Calculated properties

HSE06@PBE gives a sheet of MoSeTe (P-3m1) (3 layers) (remark: doubtful) an E_vac − E_CBM of 3.38 eV.

DFT-PBEsol predicts that a (11-20) slab of Cd2SeTe (P3m1, No. 156) (t_film = 11.0 Å) has an E_vac − E_VBM of 5.42 eV.

DFT (LDA) predicts that a (10-10) slab of Li-Au-Sn compound LiAuSn2 (P-3m1, No. 164) (t_film = 15.0 Å) (remark: doubtful: it includes the strain energy of another functional's geometry) has an E_surf of 0.80 J/m2.

When Ga2O3 (C2/m) is measured, a = 4.982, c = 13.433 Å (298 K, on the paper's own axes). DFT-PBEsol gives monoclinic Ga2O3 a unit-cell parameter a of 12.28 Å, a unit cell dimension b of 3.050 Å, a length of lattice vector c of 5.814 Å and a lattice parameter β (conventional cell) of 103.7 degrees.

DFT-PBE predicts that the neutral O vacancy (V_O) (6-fold site) in barium calcium molybdenum oxide (Ba2CaMoO6) (I4/m, No. 87) (periodic cell with 30 atoms) (remark: doubtful: the moment doesn't fit the electron count, so bands are partly filled on this k-mesh) has a calculated widest band gap in the vicinity of the Fermi level of 1.983 eV and a calculated E_LUMO − E_HOMO of 0.000 eV.

PBE0 gives Ta2Nb4AsP5 (Cm, No. 8) (remark: doubtful) a calculated widest band gap in the vicinity of the Fermi level of 0.652 eV and a calculated E_LUMO − E_HOMO of 0.652 eV.

DFT (LDA) gives neutral interstitial O (O_i) in Al4P3As (I-42m, No. 121) (40-atom supercell at -0.5% equibiaxial strain parallel to (001), pure elements as reservoirs) (remark: doubtful: it includes the strain energy of another functional's geometry) an energy of formation of -2.46 eV.

DFT-PBE predicts that the Mo-W-Pt-Au compound MoWPt3Au3 (I4mm, No. 107) has a D_calc of 18.29 g cm⁻³, an avg. NN distance r_NN of 2.786 Å, a unit-cell parameter a of 5.633 Å, a length of lattice vector c of 16.66 Å, an average distance between Mo and its 12 nearest neighbours of 2.862 Å and an average distance between W and its 12 nearest neighbours of 2.859 Å.

PBE+rVV10L predicts that the (100) surface of HfO2 (P42/nmc) (3.5 Å film) has an E_vac − E_VBM of 6.00 eV.

PET-OMat-S (machine-learned potential) predicts that Pb on the Ga site (Pb_Ga) in β-GaS (+1% biaxial strain in the (0001) plane, 1/16 doping) (remark: doubtful: it includes the strain energy of another functional's geometry) has a substitution energy E_sub of 1.85 eV.

DFT-PBE gives the La-Ni-Ga-Al compound La2Ni2Ga3Al (Cmmm, No. 65) a lowest ω_opt(Γ) (< 0 if imaginary) of 70.27 1/cm.

DFT (LDA) gives a (111) slab of cuprite-type Ag2O (Pn-3m, No. 224) (t_film = 8.0 Å) an E_vac − E_VBM of 5.39 eV.

DFT-r2SCAN predicts that Cu3Au-type Pt3Pb has a D(E) averaged from about 0.4 eV below to about 0.4 eV above E_F of 0.277 states/eV per atom.

DFT-PBEsol predicts that a (100) slab of W-Mo compound WMo (Cmmm, No. 65) (t_film = 6.3 Å) has an avg. NN distance r_NN of 2.591 Å, a film thickness measured between the outermost atomic centers of 4.407 Å and a shortest interatomic distance of 2.584 Å.

DFT-PBE predicts that vacancy-ordered double perovskite Cs2TeBr6 (Fm-3m) has an orientationally averaged electronic relative permittivity ε_r,∞ of 3.618, a long-wavelength refractive index n_∞ averaged over polarisation directions of 1.902 and a birefringence (n_e − n_o) of 0.000.

PET-OMAD-S (machine-learned potential) predicts that HfMoZrTi2N5 (Cm, No. 8) has an enthalpy of formation of -1.61 eV per atom.

DFT-PBE predicts that aluminum gallium phosphide (AlGaP2) (P-4m2, No. 115) has an orientationally averaged electronic relative permittivity ε_r,∞ of 9.331 and a long-wavelength refractive index n_∞ averaged over polarisation directions of 3.055.

MACE-MPA-0+D3(BJ) (machine-learned potential) predicts that cesium nickel chloride (CsNiCl3) (P63/mmc, No. 194) has an enthalpy of formation of -1.41 eV per atom.

HSE06@PBE gives a (110) film of SiO2 (about 12 Å thick) a calculated VBM–CBM gap of 5.62 eV.

DFT-r2SCAN predicts that Sb on the Te site (Sb_Te) in Ge2STe (Pm, No. 6) (doped with 25% antimony) has a calculated E_LUMO − E_HOMO of 0.000 eV.

HSE06@PBE gives Cd3HgCl5Br3 (Cm) a calculated direct gap E_g,dir of 3.519 eV.

PET-OMat-S+D3(BJ) (machine-learned potential) predicts that Te2Se (C2, No. 5) has a highest zone-center phonon frequency of the computed cell of 166.1 1/cm and a ΔH_mix from the P3121 end members Te and Se of -32.18 meV/atom.

DFT-HSE06 predicts that a neutral Se vacancy (site 3 of 4) in TiSn3S4Se4 (P3m1) (36-atom cell) has a calculated widest band gap in the vicinity of the Fermi level of 0.678 eV and a calculated E_LUMO − E_HOMO of 0.678 eV.

DFT-PBEsol predicts that Cd substituting for Al (site 3 of 3) in InAlN2 (Cm) (16.7% Cd) (remark: doubtful: the moment doesn't fit the electron count, so bands are partly filled on this k-mesh) has a total magnetic moment per cell of 0.707 μ_B and a largest local spin magnetic moment μ_spin of 0.119 μ_B.